Computed values

Within rev-vdW-DF2, substrate-free 1L 2H-WSe2 with one I adatom (remark: not checked against measurements) is found to have a formation energy when neutral (from solid I) of 0.79 eV.

Within rev-vdW-DF2, Br on S's site in free-standing monolayer 2H-MoS2 (remark: a lower bound, as the guest's own compounds aren't counted; not checked against measurements) is found to have a formation energy when neutral (Mo-rich, with Br from solid Br) of 0.48 eV and a formation energy when neutral (S-rich, with Br from solid Br) of 1.82 eV.